| Compound | Case | Theory | Remark | d(N–In) at the TS (bond formed) [Å] | TS distance between the two N atoms that become bonded [Å] | TS bond length of the N–N bond that is cleaved [Å] | Lower limit of the transition-state imaginary frequency [cm-1] |
|---|---|---|---|---|---|---|---|
| clean (10-10) surface of InN | reaction NH2N(CH3)2(g) → NH2* + N(CH3)2* (dissociative adsorption; NH2 goes to the In atom and N(CH3)2 to the N atom) at two bonded surface atoms (bare In and bare N), 1.61 nm² supercell | r2SCAN+rVV10 | a carrier lies partly on the slab's underside | 2.33 | 1.38 | 1.69 | 522 |